- ordered Hf0.5Zr0.5O2 (Cmmm), Rh_Hf defect: DD-RSH-CAM minimum Rh–O interatomic distance in charge state 0 1.98 Å, Rh off-site displacement, q = 0 0.00 Å, minimum Rh–O interatomic distance in charge state -1 2.07 Å, Rh off-site displacement, q = -1 0.00 Å, minimum Rh–O interatomic distance in charge state -2 2.12 Å, Rh off-site displacement, q = -2 0.00 Å
- Pb2ZrTiO6 (R3m), Rh_Pb defect, on the 3a site with 9 O neighbours at a mean 2.77 Å: DFT-r2SCAN minimum Rh–O interatomic distance in charge state 0 2.06 Å, Rh off-site displacement, q = 0 1.68 Å, minimum Rh–O interatomic distance in charge state -1 2.08 Å, Rh off-site displacement, q = -1 1.57 Å